Calculated properties

hexagonal carborundum in P6_3mc, substitutional Sn on the Si site at the (5,3) triple Shockley stacking fault on the (0001) plane, 4H, Zhdanov symbol read toward the Si-face, q = 0, referenced to its hexagonal site in bulk
functional: r2SCAN (VASP)
remark: not checked against measurements
site energy (0.9 Å from the fault's middle towards the anion face, in cubic stacking): 0.045 eV
site energy (1.6 Å from the fault's middle towards the cation face, in hexagonal stacking): -0.002 eV
site energy (3.5 Å from the fault's middle towards the anion face, in cubic stacking): 0.042 eV
site energy (4.1 Å from the fault's middle towards the cation face, in cubic stacking): 0.040 eV
site energy (13.5 Å from the fault's middle towards the anion face, in cubic stacking): 0.043 eV

cubic elemental silicon in Fd-3m, Pd interstitial at an extrinsic (111) SF, net charge 0, measured from its minimum-energy position in the bulk
functional: r2SCAN (VASP)
remark: not checked against measurements
site energy (0.4 Å from the fault's middle, beside 4 Si): 0.000 eV
site energy (2.1 Å from the fault's middle, beside 6 Si): -0.060 eV
site energy (3.1 Å from the fault's middle, beside 8 Si): 0.028 eV
site energy (12.2 Å from the fault's middle, beside 4 Si): 0.001 eV

Ge in Fd-3m, Ti on Ge's site at the coherent twin boundary on (111), charge 0, relative to its site in the bulk
functional: r2SCAN (VASP)
remark: not checked against measurements
site energy (1.2 Å from the fault's middle, in hexagonal stacking): -0.110 eV
site energy (2.1 Å from the fault's middle, in cubic stacking): -0.061 eV
site energy (4.5 Å from the fault's middle, in cubic stacking): -0.011 eV
site energy (5.3 Å from the fault's middle, in cubic stacking): 0.006 eV